Calculated properties

In2GaAlN4 [Pm, monoclinic], neutral nitrogen vacancy (V_N) (next to 1 Ga and 3 In), 32-atom cell by DFT-PBE -> mean outward shift of the defect site's first shell of neighbours -0.080 Å, largest shift of a host atom 0.196 Å
NaBiSe2 [R3m, rhombohedral], neutral selenium antisite on the bismuth site (Se_Bi), 32-atom cell by DFT-PBEsol -> mean outward shift of the defect site's first shell of neighbours -0.073 Å, largest shift of a host atom 0.142 Å
Ga3PAs2 [Imm2, orthorhombic], neutral arsenic antisite on the gallium site (As_Ga) (next to 2 As and 2 P), 30-atom cell by DFT-PBEsol -> mean outward shift of the defect site's first shell of neighbours 0.134 Å, largest shift of a host atom 0.200 Å
In3Ga2P4As [Cm, monoclinic], neutral gallium vacancy (V_Ga) (next to 4 P), 30-atom cell by DFT-PBEsol -> mean outward shift of the defect site's first shell of neighbours -0.173 Å, largest shift of a host atom 0.591 Å
AlB2-type NbB2 [P6/mmm, hexagonal], neutral boron vacancy (V_B), 24-atom cell by DFT-PBEsol -> mean outward shift of the defect site's first shell of neighbours -0.008 Å, largest shift of a host atom 0.020 Å
GeSi5N8 [I-4], neutral Si vacancy (site 2 of 2), 28-atom cell by DFT (r2SCAN) -> mean outward shift of the defect site's first shell of neighbours 0.181 Å, largest shift of a host atom 0.206 Å
TiIrO4 [Cmmm, orthorhombic], neutral iridium vacancy (V_Ir), 24-atom cell by DFT-PBEsol -> mean outward shift of the defect site's first shell of neighbours 0.173 Å, largest shift of a host atom 0.257 Å
InGa2As2Sb [Cm, monoclinic], neutral indium antisite on the gallium site (In_Ga), under -1% of biaxial strain in the (001) plane (on the ordered crystal's own axes), 30-atom cell by DFT-PBEsol -> mean outward shift of the defect site's first shell of neighbours 0.137 Å, largest shift of a host atom 0.146 Å
GaF3 [R-3c], neutral Ga vacancy, 32-atom cell by DFT-PBE -> mean outward shift of the defect site's first shell of neighbours -0.018 Å, largest shift of a host atom 0.612 Å
GaSb [P3m1], neutral Ga vacancy, 36-atom cell by DFT (r2SCAN) -> mean outward shift of the defect site's first shell of neighbours -0.216 Å, largest shift of a host atom 0.325 Å
LuGaAl2O6 [R3, rhombohedral], neutral oxygen vacancy (V_O) (site 1 of 2), 40-atom cell by DFT (r2SCAN) -> mean outward shift of the defect site's first shell of neighbours -0.094 Å, largest shift of a host atom 0.586 Å
Pb2TiNbO6 [P4/mmm], neutral O vacancy (next to 2 Nb), 30-atom cell by DFT-PBEsol -> mean outward shift of the defect site's first shell of neighbours 0.057 Å, largest shift of a host atom 0.183 Å
Sn4Ge3Si5 [Cm], neutral Si vacancy (site 1 of 5), 36-atom cell by DFT-PBEsol -> mean outward shift of the defect site's first shell of neighbours -0.420 Å, largest shift of a host atom 0.577 Å
SnSi5 [P2_1/m, monoclinic], neutral silicon vacancy (V_Si) (site 3 of 5), 24-atom cell by DFT (r2SCAN) -> mean outward shift of the defect site's first shell of neighbours -0.535 Å, largest shift of a host atom 1.925 Å
Ge4SnSiN8 [P1, triclinic], neutral silicon antisite on the germanium site (Si_Ge) (site 3 of 4), 28-atom cell by DFT-PBE -> mean outward shift of the defect site's first shell of neighbours -0.099 Å, largest shift of a host atom 0.114 Å
AlBN2 [P3m1, trigonal], neutral boron vacancy (V_B), under -1% of biaxial strain in the (0001) plane, 36-atom cell by DFT-PBEsol -> mean outward shift of the defect site's first shell of neighbours 0.284 Å, largest shift of a host atom 0.378 Å
Sc6InN7 [C2/m, monoclinic], neutral indium antisite on the scandium site (In_Sc) (site 3 of 3), 28-atom cell by DFT-PBEsol -> mean outward shift of the defect site's first shell of neighbours 0.062 Å, largest shift of a host atom 0.069 Å
Cu2GaAlO4 [P-3m1, trigonal], neutral copper vacancy (V_Cu), 32-atom cell by DFT-PBEsol -> mean outward shift of the defect site's first shell of neighbours 0.044 Å, largest shift of a host atom 0.048 Å
NbVO5 [Cm, monoclinic], neutral oxygen vacancy (Vac_O) (next to 1 Nb and 2 V), 28-atom cell by DFT (r2SCAN) -> mean outward shift of the defect site's first shell of neighbours -0.025 Å, largest shift of a host atom 2.552 Å
GeBi2Te4 [R3m], neutral Ge vacancy, 28-atom cell by r²SCAN+rVV10 -> mean outward shift of the defect site's first shell of neighbours -0.011 Å, largest shift of a host atom 0.272 Å
Be24HfMn [C2/m, monoclinic], neutral hafnium antisite on the beryllium site (Hf_Be) (site 6 of 10), 26-atom cell by DFT-PBE -> mean outward shift of the defect site's first shell of neighbours 0.252 Å, largest shift of a host atom 0.962 Å
YInO3 [R32], neutral O vacancy (site 2 of 2), 30-atom cell by DFT (r2SCAN) -> mean outward shift of the defect site's first shell of neighbours -0.046 Å, largest shift of a host atom 0.201 Å
BaSrTa2O6 [P4/mmm, tetragonal], neutral oxygen vacancy (V_O) (site 2 of 3), 30-atom cell by DFT (r2SCAN) -> mean outward shift of the defect site's first shell of neighbours -0.112 Å, largest shift of a host atom 0.112 Å
La7RuPdTe2 [Cm, monoclinic], neutral lanthanum vacancy (V_La) (site 1 of 7), 33-atom cell by DFT (LDA) -> mean outward shift of the defect site's first shell of neighbours 0.006 Å, largest shift of a host atom 0.484 Å